Task: estimate the RPBE on rescaled PBEsol geometries result for cleavage through a sheet of Ni on Fe sites in the (110) plane of Fe (Im-3m) (4.55 Ni per nm² or 1 per 4 primitive cells of the plane, neutral cell, cut between atomic planes 1.97 Å apart) (remark: not checked against measurements).
Answer: W<sub>sep</sub>(with Ni) − W<sub>sep</sub>(pure) per Ni atom for rigid cleavage -0.35 eV, σ<sub>max</sub> of the rigid traction–separation curve (estimated at the PBEsol peak position) 29.1 GPa and relative shift of the maximum traction from the pure-crystal value, estimated at the opening of maximum traction in PBEsol -3.6 %